Computed values

Cu (Fm-3m), cleavage fracture on a (111) plane decorated with Au_Cu substitutional defects, Au areal density 4.52 nm⁻², i.e. 1 per 4 in-plane primitive cells, uncharged cell, interlayer spacing 2.06 Å at the cut; RPBE on rescaled r²SCAN geometries (remark: the same calculation in r2SCAN missed its lab check); change in relaxed work of separation per Au atom (bulk-to-surface segregation energy, negative if embrittling) -0.49 eV; relative change in relaxed work of separation with respect to the pure crystal -15.3 %